DFT results

1. Co6BSn2 (space group Fm-3m): BEEF-vdW volume 12.1 Å³/atom
2. Hf₂Zr₃C₂N₃ (space group I4/mmm, No. 139): PET-OMat-S (machine-learned potential) (remark: without LO-TO splitting) highest zone-center phonon frequency 558 cm-1
3. Rh₇Ni₂ (space group P3̄1m, No. 162): DFT-HSE06 (remark: doubtful: it includes the strain energy of another functional's geometry) formation energy -0.05 eV/atom
4. Zr4CuC2N (space group R-3m), neutral Cu-on-N antisite, 32-atom cell: r2SCAN+D3(BJ)-ATM density of states within about 0.4 eV of the Fermi level 0.404 states/eV per atom
5. Ga₃PAsSb (space group P3m1, No. 156), neutral vacancy on the As sublattice (site 2 of 2), supercell size: 36 atoms, reference: pure elements: r2SCAN+D3(BJ)-ATM (remark: doubtful) formation energy 2.76 eV
6. CuFeCoGe2 (space group Pmma), Li substituting for Cu, 12.5% Li: DFT-HSE06 density of states within about 0.4 eV of the Fermi level 0.279 states/eV per atom
7. CrMnSb₂O₈ (space group Cmmm, No. 65), neutral He interstitial, supercell of 24 atoms: TM (remark: not the ground state) net spin moment of the cell 13.98 μB, largest spin moment on one atom 3.618 μB
8. RhPtGe (space group F4̄3m, No. 216), Co-for-Rh substitution, substituted fraction x = 1/8: r2SCAN-L density of states within about 0.4 eV of the Fermi level 0.404 states/eV per atom
9. CaMg₅P₄ (space group P3̄m1, No. 164), neutral vacancy on the P sublattice (next to 7 Mg), supercell of 40 atoms: DFT-r2SCAN mean outward shift of the defect site's first shell of neighbours -0.020 Å, largest shift of a host atom 0.283 Å
10. Li₄HfTi₃Rh₄Pb₄ (space group P4̄3m, No. 215): LAK formation energy -0.38 eV/atom
11. CoAl (space group P3m1, No. 156): DFT-PBEsol density of states within about 0.4 eV of the Fermi level 0.820 states/eV per atom, spin polarisation near the Fermi level -39.29 %, largest spin moment on one atom 1.842 μB
12. ZrTi3Ge2 (space group I4mm): BEEF-vdW density of states within about 0.2 eV of the Fermi level 1.002 states/eV per atom